{"formula": "Be", "sg": "P63/mmc", "case": "cleavage on the (0001) plane, cut between atomic planes 1.78 Å apart", "xc": "DFT (r2SCAN)", "traction at a rigid opening displacement of 1.05 Å [GPa]": 15.9, "traction at a rigid opening displacement of 1.4 Å [GPa]": 6.84, "traction at a rigid opening displacement of 1.9 Å [GPa]": 2.57, "traction at a rigid opening displacement of 2.6 Å [GPa]": 1.11, "traction at a rigid opening displacement of 3.6 Å [GPa]": 0.38}
{"formula": "defect pyrochlore phase of KNbO3", "case": "under stress-free conditions", "xc": "DFT (PBEsol)", "remark": "not checked against measurements; the defect-pyrochlore cell's phonons weren't tested", "energy with the perovskite phase taken as zero [meV per formula unit]": 263.5}